Calculated properties

HSE12 run on Ba2 Ir1 [P6₃mc] finished: density of states within about 0.2 eV of the Fermi energy = 0.548 states/eV per atom
PET-MAD-S 1.6 (machine-learned potential) run on CaTlAlS4 [Cmcm] finished: V/N = 24.6 Å3/atom
PBEsol run on Cs1 La1 O8 Te2 [P3̄m1] finished: computed minimum direct band gap = 2.918 eV
PBEsol run on Ti3GaAl2 [Cmmm] finished: ρ(300 K) = 19.2 micro-ohm cm
HSE06 run on Na3In2GaO6 [P-31m], +1% uniaxial strain along [0001] finished: computed energy band gap = 3.73 eV
HISS run on Au1 Ga1 Te2 [P1] (remark: doubtful: it relaxed to a cell whose proportions differ from the given one's by over 8%) finished: direction-averaged hole mass mh (harmonic mean) = 0.619 m0
PBEsol run on Cu1 Hf2 Ru1 [P4/mmm] finished: ⟨ρλ⟩ (orientational average) = 11.13 10⁻¹⁶ Ω m², in-plane ρ0 × λ (⊥ c) = 10.75 10⁻¹⁶ Ω m², ρ × λ parallel to the c axis = 11.97 10⁻¹⁶ Ω m², Poisson's ratio (Voigt–Reuss–Hill average) = 0.328, aggregate compressional wave velocity VP = 4.440 km/s, isotropic aggregate VS = 2.248 km/s
OFR2 run on As1 Au1 K1 Rb1 [Amm2] (remark: doubtful) finished: direction-averaged hole mass mh (harmonic mean) = 1.594 m0